Computed values

AlGaSeS in No. 156 by DFT (LDA) -> maximum zone-centre vibrational frequency of the computational cell 440.3 cm^-1